Calculated properties

Compound, Space group, Method, Average volume per atom [Å3/atom]
La8CoRhAu2, P2/m, r2SCAN meta-GGA, 31.6